Simulation summary

ZrCoP [P-62m]
functional: SevenNet-l3i5 (machine-learned potential)
remark: without LO-TO splitting
ω_max(Γ): 323 1/cm

HfWO5 [Pmc21]
functional: DFT-PBE
formation enthalpy: -2.65 eV/atom